Compound & Symmetry & Method & Energy of formation [eV per atom] \\
\hline
Sc$_6$Au$_4$AlIn & I4/mmm, no. 139 & r2SCAN+rVV10 & -0.7 \\